First-principles data

formula  space group  system  method  remark  electron affinity [eV]
MoDyB4  Pbam  (2 1 1) face, outermost layer MoDyB4, subsurface MoDyB4, from the bulk band edges  r²SCAN  4f levels left out  3.90
Ga8SbAs7  F-43m  (1 1 0) face, outermost layer Ga4As4, subsurface Ga4SbAs3, from the bulk band edges  r²SCAN  -  4.42
CsOH·2H2O  Pca2_1  (1 1 0) face, outermost layer 2 H (out of OH2), subsurface O2H2 (out of O2H4), half a plane of H, 2 H (out of O2H4), O (out of OH2) and OH, from the bulk band edges  HSE  -  0.35
BiSb3S6  P2_1/m  (0 0 1) face, outermost layer S, subsurface S and Sb, from the bulk band edges  r²SCAN+rVV10  -  5.11